Calculated properties

1. As$_{4}$MgRh$_{6}$ (11$\bar{2}$0) surface [P$\bar{6}$m2, hexagonal], outermost layer MgRh$_{2}$As$_{2}$, subsurface Rh: r²SCAN work function 4.51 eV
2. AlCrMn (001) surface [I4mm, tetragonal], outermost layer Cr, subsurface Mn: r²SCAN work function 3.94 eV
3. Nb$_{2}$S$_{3}$ (10$\bar{2}$) surface [P2$_{1}$/m, monoclinic], outermost layer S (out of NbS), subsurface Nb, S, Nb, NbS and S: r²SCAN work function 4.22 eV
4. CNbTa (001) surface [C2/m, monoclinic], outermost layer Nb, subsurface Nb: r²SCAN work function 4.30 eV
5. Rh$_{5}$ScY$_{4}$ (100) surface [P4/mmm, tetragonal], outermost layer Rh (out of 5 Rh), subsurface Y$_{4}$Sc: r²SCAN work function 3.48 eV
6. P$_{7}$Pd$_{9}$Zr$_{5}$ (010) surface [Amm2, orthorhombic], outermost layer a half-occupied layer of Zr, subsurface Pd: r²SCAN work function 3.15 eV
7. MnPt (100) surface [P4/mmm, tetragonal], outermost layer Mn, subsurface Pt: r²SCAN work function 3.03 eV
8. Te$_{4}$Ti (110) surface [P4/mcc, tetragonal], outermost layer Te, subsurface Te and Ti: r2SCAN+rVV10 work function 4.48 eV